vacancy-compensated Ga-doped Pca2₁ ZrO2, Ga on 6.25% of cation sites and vacancies on 1.56% of O sites, uniform cation-plane-crossing switching path through Pbcm (oxygen crosses), (111) film, ε_biax = +1%, one quasirandom Zr30Ga2O63 cell; r2SCAN+rVV10; VTS per cation: 33.50 Å³; calculated band-gap energy (at the transition state): 3.82 eV
gas-phase dissociative electron attachment e⁻ + Mg(OH)(hfac) → Mg(OH) + hfac⁻, hfac: hexafluoroacetylacetonato; ωB97M-V//ωB97X-D3(BJ) (remark: not checked against measurements); minimum energy thermochemically required for the reaction at 0 K: 1.41 eV